Simulation summary

With PBE+D3(BJ), we obtain for ordered Zn0.25Cd0.75Te in #215 ([110] axis strained uniaxially by -3.6%) an energy relative to the unstrained cell of 5.728 meV/atom and a uniaxial stress, positive in tension of -1.552 GPa.
Calculations on ordered PbSn4Se2.5Te2.5 in #8 (-2.4% (001) biaxial strain, out-of-plane dimension fixed) with DFT-r2SCAN yield an energy relative to the unstrained cell of 9.999 meV/atom and a mean in-plane stress, positive in tension of -2.277 GPa.
Calculations on ZnGeN2 (zinc germanium dinitride) in #166 ((10-10) in-plane biaxial strain of +1%) with PET-OMAD-S (machine-learned potential) yield an energy relative to the unstrained cell of 2.583 meV/atom and a mean in-plane stress, positive in tension of 4.211 GPa.
With revTPSS, we obtain for C2MgSc2 in #187 ((0001) in-plane biaxial strain of -1%) an energy relative to the unstrained cell of 2.992 meV/atom and a mean in-plane stress, positive in tension of -2.574 GPa.
With PBE+D3(BJ), we obtain for WMoTe4 in P21/m (+2.4% uniaxial strain along [100]) an energy relative to the unstrained cell of 5.801 meV/atom and a uniaxial stress, positive in tension of 3.077 GPa.
With SevenNet-l3i5+D3(BJ) (machine-learned potential), we obtain for MgO6Zn5 in #157 (-2.25% (0001) biaxial strain, out-of-plane dimension fixed) an energy relative to the unstrained cell of 12.23 meV/atom and a mean in-plane stress, positive in tension of -7.520 GPa.
Calculations on Bi3SbTe6 in #6 ((001) in-plane biaxial strain of +3%) with PBE+D3(BJ) yield an energy relative to the unstrained cell of 11.08 meV/atom and a mean in-plane stress, positive in tension of 1.730 GPa.
With DFT-PBE, we obtain for Li2SnF6 (lithium hexafluorostannate) in #162 ([11-20] axis strained uniaxially by +1%) an energy relative to the unstrained cell of 0.230 meV/atom and a uniaxial stress, positive in tension of 0.706 GPa.
Calculations on Al2AsGaP2 in #44 (applied [001]–[100] shear of +1.5%) with GFN1-xTB (tight binding) yield an energy relative to the unstrained cell of 0.710 meV/atom and a shear stress of 0.694 GPa.
Calculations on ZrO2 in P42/nmc (+3.6% biaxial strain in the (001) plane) with DFT-PBEsol yield an energy relative to the unstrained cell of 47.18 meV/atom and a mean in-plane stress, positive in tension of 18.19 GPa.
With SevenNet-l3i5 (machine-learned potential), we obtain for AlCdInO4 in #160 ((0001) in-plane biaxial strain of +1.5%) an energy relative to the unstrained cell of 3.661 meV/atom and a mean in-plane stress, positive in tension of 2.997 GPa.
With DFT-PBEsol, we obtain for ordered Ge0.5Si2.5N4 in #82 ((001) in-plane biaxial strain of +0.8%) an energy relative to the unstrained cell of 1.283 meV/atom and a mean in-plane stress, positive in tension of 2.712 GPa.
Calculations on a nanosheet of C (carbon) (uniaxial ΔL/L_0 = -1% along the in-plane direction orthogonal to a shortest lattice vector) with PET-MAD-S 1.6 (machine-learned potential) yield an energy relative to the unstrained cell of 2.458 meV/atom and a uniaxial stress, positive in tension of -3.038 N/m.
Calculations on AlMg in #10 (under uniaxial strain of +1% in the [001] direction, other dimensions fixed) with SevenNet-0 (machine-learned potential) yield an energy relative to the unstrained cell of 0.349 meV/atom and a uniaxial stress, positive in tension of 0.564 GPa.
Calculations on alpha-trisilicon tetranitride in #159 ((10-10) in-plane biaxial strain of -0.8%) with DFT-PBE yield an energy relative to the unstrained cell of 2.054 meV/atom and a mean in-plane stress, positive in tension of -3.723 GPa.
With PET-OMAD-S (machine-learned potential), we obtain for ordered Cd0.25Zn0.75S in #156 (+2% (0001) biaxial strain, out-of-plane dimension fixed) an energy relative to the unstrained cell of 7.867 meV/atom and a mean in-plane stress, positive in tension of 2.963 GPa.